DFT results

- Mo4Se7S, sheet, -1% biaxial strain in its plane: HSE06@PBE calculated band gap 2.03 eV
- Ag₂CuSn (space group P2₁/m, monoclinic), (010)-plane biaxial strain: -2.25%: r2SCAN calculated band gap 0.00 eV
- hafnium nitride (space group P6₃/mmc, hexagonal), (0001)-plane biaxial strain: -1%: PBEsol calculated band gap 0.00 eV; vs experiment: unstrained HfN (Fm-3m): band gap 0 eV (a metal, no gap)
- WMoN₂ (space group P3̄m1, trigonal), (0001)-plane biaxial strain: -1%: WC calculated band gap 0.00 eV
- LaBiAl2O6 (space group P-3m1): GW (G₀W₀@PBE) calculated band gap 3.30 eV
- In₂AlAs₃ (space group I4̄m2, tetragonal), same cell size and shape as In₂AlP₃: PBEsol calculated band gap 0.86 eV
- bismuth scandate (space group P4mm, tetragonal), same cell size and shape as BiFeO₃: rev-vdW-DF2 calculated band gap 1.39 eV
- PbMgSe₂ (space group P3m1, trigonal): WC calculated band gap 0.92 eV
- Ga₄AlAs₄Sb (space group Imm2, orthorhombic), -3.6% uniaxial strain parallel to [001]: PBE0 calculated band gap 1.30 eV
- CrTaTe₄ (space group P2/m, monoclinic), magnetic moments reversed on every other (100) plane: vdW-DF-cx calculated band gap 0.00 eV
- Mn₂HgCd (space group Fm3̄m, cubic), -2.4% uniaxial strain parallel to [111]: PBE calculated band gap 0.00 eV
- Li2TaNbO6 (space group C2): HSE06@PBE calculated band gap 5.74 eV
- InAl2P3 (space group Pmm2), +2% uniaxial strain along [010]: r2SCAN calculated band gap 1.74 eV
- Ti₃Co₃Ge₂Si (space group P6̄, hexagonal), under uniaxial strain of +3.6% in the [11̄00] direction, other dimensions fixed: r2SCAN calculated band gap 0.00 eV
- CsRbF₂ (space group R3̄m, rhombohedral): HSE06@PBE calculated band gap 7.37 eV
- Sr₃HfTi₂O₉ (space group P4/mmm, tetragonal), +1.2% uniaxial strain parallel to [001]: r2SCAN+rVV10 calculated band gap 2.14 eV